hydroxylated monoclinic ZrO2 (-111) with a bridging OH density of 4.5 nm⁻², reaction O-H* + Zr(NEt2)4 → O-Zr(NEt2)3* + HNEt2 (first ligand exchange), lateral cell size 1.33 nm²
functional: HSE06-D3(BJ)//r2SCAN+rVV10
remark: r2SCAN+rVV10 missed its lab check on barriers; a barrierless path may exist; includes a rearrangement after desorption
overall energy barrier including desorption (largest rise from any state to a subsequent one): 0.20 eV

bare InAs(110), etch step *In + *AsH2 + HBr(g) → *In-Br + AsH3(g) (HBr turning AsH2 into AsH3; once the site has reacted with 2 HBr), 1.57 nm² cell
functional: HSE06-D3(BJ)//r2SCAN+rVV10
remark: not checked against measurements; a higher saddle may lie on the way; a lower path may exist; includes a rearrangement after desorption; the saddle covers only a later part of the step
overall energy barrier (largest increase from any state to a subsequent one, including desorption): 0.57 eV